Simulation summary

PBEsol gives zinc tetraphosphide (P4_12_12) a theoretical smallest direct gap of 0.787 eV.

GLLB-SC predicts that Ga3PAsSb (Imm2) (+2.4% uniaxial strain along [001]) has a theoretical smallest direct gap of 0.602 eV.

PBE predicts that B2PN (P-4m2) (at 2 GPa) has a theoretical smallest direct gap of 0.458 eV.

PBE predicts that lead cadmium telluride (PbCdTe2) (R3m) has a theoretical smallest direct gap of 1.126 eV.

GFN1-xTB (tight binding) gives a sheet of Zr4SSe7 a theoretical smallest direct gap of 0.694 eV.

PBE gives yttrium scandium aluminum nitride (YScAl2N4) (Pmm2) (-3% biaxial strain in the (001) plane) a theoretical smallest direct gap of 0.618 eV.

HSE06@PBE gives hafnium(IV) silicate (Ima2) a theoretical smallest direct gap of 6.081 eV.

LDA predicts that SnZnS2 (R3m) has a theoretical smallest direct gap of 0.918 eV.

B3LYP predicts that Al7P3As2Sb2 (R3m) (-1.5% biaxial strain in the (0001) plane) has a theoretical smallest direct gap of 1.956 eV.

When unstrained CdSe (P63mc) is measured, the band gap is 1.74 eV (300 K). PBE gives wurtzite cadmium(II) selenide (+2% uniaxial strain along [0001], other dimensions held) a theoretical smallest direct gap of 0.454 eV.

PBE predicts that Pb6S5Se (P-6m2) has a theoretical smallest direct gap of 1.256 eV.

HSE06@PBE gives W3MoO12 (Amm2) (-2% uniaxial strain along [100]) a theoretical smallest direct gap of 1.990 eV.

LDA gives hafnium zirconium sulfide (HfZrS4) (Pmmn) a theoretical smallest direct gap of 0.631 eV.

r2SCAN+D3(BJ) gives indium gallium aluminum selenide (In3Ga4AlSe8) (P3m1) a theoretical smallest direct gap of 1.069 eV.

PBE+D3(BJ) predicts that a two-dimensional (2D) nanosheet of magnesium cadmium chloride (MgCdCl4) (-1% uniaxial strain in its plane, at right angles to a shortest lattice vector) has a theoretical smallest direct gap of 4.456 eV.

rev-vdW-DF2 gives Cs3RbLi2In2I12 (R3m) a theoretical smallest direct gap of 1.024 eV.